At the DFT (PBEsol) level, SrVNO2 (P4mm) (remark: doubtful: two programs disagree under PBEsol) shows a c-axis lattice thermal conductivity at 300 K of 4.282 W/(m·K). At the DFT (PBEsol) level, K4CdP2 (R-3m) shows a volume of 35.1 Å³/atom. According to r2SCAN meta-GGA, Ba1 H1 Sb1 (R3m, No. 160) has a volume of 30.8 Å³/atom. At the SevenNet-0 (machine-learned potential) level, Cu1 Hf4 Pt1 (P4/mmm, No. 123) shows an arithmetic mean of the Voigt and Reuss shear moduli of 25.48 GPa, an E_Hill of 71.98 GPa, an elastic stiffness c11 of 169.5 GPa, an elastic stiffness c12 of 125.8 GPa, an elastic stiffness c13 of 120.0 GPa and an elastic stiffness c33 of 163.6 GPa.